DFT-r2SCAN predicts that Cs3Mn2P2H (I4/mmm) has a theoretical density of 4.03 g/cm³, an energy relative to competing phases of 20 meV/atom and a crystal binding energy relative to isolated atoms of 2.74 eV/atom.
DFT-r2SCAN gives Sc3Pt4Sn2 (P-62m, #189) a theoretical density of 11.05 g/cm³, an energy relative to competing phases of 214 meV/atom, a crystal binding energy relative to isolated atoms of 5.52 eV/atom and a DOS at the Fermi level of 0.51 per eV per atom.
DFT-r2SCAN predicts that FeTiSiO5 (C2/c) has a theoretical density of 3.88 g/cm³, an energy relative to competing phases of 28 meV/atom and a crystal binding energy relative to isolated atoms of 6.24 eV/atom.
r²SCAN+rVV10 predicts that GeI2 (germanium(II) iodide) (R-3m, #166) has a theoretical density of 5.06 g/cm³, an energy relative to competing phases of -40 meV/atom and a crystal binding energy relative to isolated atoms of 2.63 eV/atom. Experimentally, GeI2 (P-3m1) has a cohesive energy of 2.31 eV per atom (heats of formation).
DFT-r2SCAN predicts that RbIO3 (R3m) has a theoretical density of 4.62 g/cm³, an energy relative to competing phases of -115 meV/atom and a crystal binding energy relative to isolated atoms of 3.11 eV/atom. Measurements on it find a density of 4.471 g/cm³ (305 K).
r²SCAN+U predicts that GaVMoF6 (R3m, #160) has a theoretical density of 3.88 g/cm³.
LAK predicts that Ba2SiP4 (I-42d) has a theoretical density of 3.78 g/cm³ and an energy relative to competing phases of -31 meV/atom.
DFT-r2SCAN predicts that Ta4Co2N (Fd-3m, #227) has a theoretical density of 14.75 g/cm³, an energy relative to competing phases of -33 meV/atom, a crystal binding energy relative to isolated atoms of 7.18 eV/atom and a DOS at the Fermi level of 0.49 per eV per atom.
DFT-r2SCAN gives Hf6Ni8Ir8Si7 (Fm-3m, #225) a theoretical density of 13.70 g/cm³, an energy relative to competing phases of -2 meV/atom, a crystal binding energy relative to isolated atoms of 6.57 eV/atom and a DOS at the Fermi level of 0.31 per eV per atom.
DFT-r2SCAN gives Ta2CrB6 (P6/mmm, #191) a theoretical density of 10.09 g/cm³, a crystal binding energy relative to isolated atoms of 6.88 eV/atom and a DOS at the Fermi level of 0.20 per eV per atom.
DFT-r2SCAN gives Pb2NiF6 (I4/mmm, #139) a theoretical density of 8.02 g/cm³, an energy relative to competing phases of 8 meV/atom and a crystal binding energy relative to isolated atoms of 4.19 eV/atom.
DFT-PBE predicts that MnSn (P63/mmc, #194) has a theoretical density of 7.17 g/cm³, an energy relative to competing phases of 164 meV/atom, a crystal binding energy relative to isolated atoms of 3.38 eV/atom and a DOS at the Fermi level of 0.69 per eV per atom.